formula & symmetry & system & method & remark & result & experiment \\
\hline
CsCu2P2Y & P-3m1 & face: (0 0 1) & a learned potential, on slabs that it relaxed and DFT didn't & - & mean surface energy of the equilibrium shape, from slabs that a learned potential relaxed and DFT didn't 0.71 J/m²; share of the equilibrium shape on its main form of face, from slabs that a learned potential relaxed and DFT didn't 36 %; flatness of the equilibrium shape, from slabs that a learned potential relaxed and DFT didn't 1.66; elongation of the equilibrium shape, from slabs that a learned potential relaxed and DFT didn't 1; sphericity of the equilibrium shape, from slabs that a learned potential relaxed and DFT didn't 0.89; share of the equilibrium shape on {001}, from slabs that a learned potential relaxed and DFT didn't 36 % & - \\
Zr2AlN & P63/mmc & interstitial He & r2SCAN & - & binding energy of one added He atom -1.67 eV; volume that one added He atom takes up 4.5 Å³; change of the cell's net moment with one He atom added 0.00 μB & - \\
rorisite (calcium chlorofluoride) & - & - & r2SCAN & - & formation energy -3.52 eV per atom & - \\
barium carbodiimide (BaCN2) & Pa-3 & - & r²SCAN+rVV10 & - & density 3.97 g/cm³; cohesive energy 5.85 eV/atom & BaCN2 (orthorhombic, Pn21a or Pnma): density = 3.11 g/cm³ (single crystal, X-ray density, X-ray diffraction) \\
Sc2Ni2In & P4/mbm & - & PBE & - & net magnetic moment 0.00 μB per atom & - \\
CsLiO4Tl2 & R-3m & - & the learned potential PET-MAD, at its own relaxed structure and not DFT's & - & volume in a learned potential, at its own relaxed structure 14.96 Å³ per atom; formation energy in a learned potential, at its own relaxed structures -1.133 eV per atom; energy above rivals in a learned potential, at its own relaxed structures 61 meV per atom & - \\
YAlO3 & R-3c & - & r2SCAN & - & formation energy -3.62 eV per atom & YAlO3 (perovskite, Pnma): formation enthalpy = -1813.4 kJ/mol, or -3.7589 eV/atom (298 K) \\
cubic SrF2 & Fm-3m & - & r2SCAN & - & net magnetic moment 0.00 μB per atom & - \\
Ga18In18N36 layer (400 nm, 3×10^17 cm^-3 doping) with Li–O defect pairs & - & - & HSE06 with charge correction, band edges from PBE+U corrected to HSE06 & - & level above the valence edge 0.7149 eV & - \\
zinc aluminum telluride (ZnAl2Te4) & Pmn21 & - & PBEsol & - & formation energy -0.40 eV per atom & - \\
LaRu & Pm-3m & - & r2SCAN & - & net magnetic moment 0.00 μB per atom & - \\
bromine on the Si(111) surface strained by +0.8% & - & - & LDA & - & grafting energy -0.725 eV per site; ionisation potential 5.46 eV; electron affinity 5.04 eV & - \\
+1.2% strained Pd3Sn/Ir(111) surface at 150 °C & - & - & RPBE harmonic vibrations & - & M-CO stretch of atop CO 395 cm⁻¹; C-O stretch of atop CO 2049 cm⁻¹ & - \\
MgGa2Se4 & I-42m & - & HSE06+D3 & - & formation energy -0.90 eV per atom & - \\
germanium(II) selenide (GeSe) & R-3m & - & r²SCAN+D4 & - & density 5.25 g/cm³ & GeSe (orthorhombic, Pnma): density = 5.6 g/cm³ (298 K) \\
delta-uranic oxide & - & - & r2SCAN & - & mean surface energy of the equilibrium shape 0.51 J/m²; share of the equilibrium shape on its main form of face 99 %; flatness of the equilibrium shape 1; elongation of the equilibrium shape 1; formation energy of a 5 nm particle -3.136 eV per atom & - \\
Sr7Cu4S4 & P-3m1 & (0001) surface & PBE & - & surface energy 0.25 J/m² & - \\
BNNiNp & P4/nmm & - & r2SCAN & - & volume 11.6 Å³ per atom & - \\
LaPd & I41/amd & - & PBE & - & density 7.83 g/cm³; energy above competing phases 22 meV/atom; cohesive energy 4.77 eV/atom; states at Fermi level 0.95 per eV per atom & - \\
TiN/AlN (11 ML)/GaN at +0% strain with In in plane 4 of the channel & - & - & LDA & planes in order from the GaN & sheet density 26.5 10¹²/cm²; mean barrier height 1.98 eV; least buckling of a nitride plane 0.54 Å; depth of the electron gas 7.42 Å; subband splitting 1.01 eV & - \\
BaRh2Si2(001) slab & I4/mmm & - & r2SCAN & - & surface energy 0.86 J/m² & - \\
NiS6V3 & P-1 & - & r2SCAN & - & largest atomic moment 1.49 μB; magnetisation 0.21 T; size of the spin polarisation at Fermi level 100 % & - \\
VCr2B4 & Immm & - & r2SCAN & - & volume 8.2 Å³ per atom & - \\
Co3Lu2Si5 & P4/mnc & - & PBEsol & the magnetic order is undecided & net magnetic moment 0.01 μB per atom & - \\